## free-standing (010) slab of polar orthorhombic (Pca21) HfO₂ with 6 cation layers, c as the polar axis, uptake of 1 H₂O per surface in a 26 Å² cell
PBEsol on r2SCAN+rVV10 geometries results
remark: the same calculation in r2SCAN+rVV10 missed its lab check; the bare film is only metastable
integral adsorption energy per H₂O, starting from the uncovered film (negative for exothermic uptake): -1.918 eV

## free-standing (001) slab of polar orthorhombic (Pca21) Hf₀.₅Zr₀.₅O₂ with 6 cation layers, 2 Cl in place of one O at a substitution density of 1 per 26 Å² on each surface, polar axis [001], Hf and Zr occupying alternate planes, face polarity assigned from the original cut
HSE06 on r2SCAN+rVV10 geometries results
remark: not checked against measurements; the film left that phase as it relaxed, and what it became depends on the search; rough, as the bare film leaves this phase
total-energy change per oxygen atom of the bare film replaced by 2 Cl, with uptake of HCl and release of H₂O (exothermic if negative): -0.605 eV

## free-standing (101) slab of polar orthorhombic (Pca21) ZrO₂ with 8 cation layers, c as the polar axis, uptake of 3 HF per surface in a 37 Å² cell
r2SCAN+rVV10 results
remark: not checked against measurements; includes the effect of the field from its faces' net charge; the bare film is only metastable; it may have no barrier to the lower form; only metastable
integral adsorption energy per HF, starting from the uncovered film (negative for exothermic uptake): -2.124 eV